DFT results

Compound	Symmetry	System	Functional	Remark	Result
Bi4Se3Te3	Pm	-	PBE+D3	doubtful: the k-points may have missed a band edge, or a crossing of bands	electron effective mass m* 0.12 mₑ
VBC	P-6m2	+1.2% biaxial strain in the (11-20) plane	MACE-MPA-0 (machine-learned potential)	-	energy difference ΔE with respect to the unstrained lattice 3.641 meV per atom; average in-plane stress (tensile positive) 6.402 GPa
ordered Cr2S1.5Se1.5	R3	+1.6% uniaxial strain along [0001]	r²SCAN	doubtful	electron effective mass m* 0.35 mₑ
In2Al4N3Sb3	P3m1	-	r2SCAN+rVV10	-	mean atomic volume 18.6 Å³/atom
Cs2FeCdSi6N6	Fm-3m	-	GGA-PBE	doubtful	formation energy per atom 0.39 eV atom⁻¹
Ga5Al2P2As5	R3m	+3% uniaxial strain along [1-100]	PET-MAD-S 1.6+D3(BJ) (machine-learned potential)	-	mean atomic volume 22.1 Å³/atom
CaHf2Pb2	P4/nmm	-	MACE-MPA-0 (machine-learned potential)	-	mean atomic volume 28.4 Å³/atom
HgBa2Ca2Cu3O8	P4/mmm	+0.75% biaxial strain in the (100) plane	CHGNet 0.3.0 (machine-learned potential)	-	mean atomic volume 15.4 Å³/atom
TiSi	Cmmm	+3.38% shear strain between [010] and [001]	GGA-PBEsol	-	average nearest-neighbor distance 2.616 Å; shortest Ti nearest-neighbour distance 2.616 Å; longest Ti bond length in the first coordination shell 2.848 Å
Zr2Cr2WRe	C2/m	-	SevenNet-l3i5 (machine-learned potential)	without LO-TO splitting	highest optical phonon frequency at Γ 307 1/cm
IrCuGe2	Pnnm	-	GGA-PBEsol	-	unit-cell parameter a 5.058 Å; b-axis lattice constant 6.564 Å; c lattice constant 3.756 Å; mass density 10.68 g cm⁻³; average nearest-neighbor distance 2.503 Å
BiSb	P21/m	-1% uniaxial strain along [001]	PBE+D3	-	mean atomic volume 33.3 Å³/atom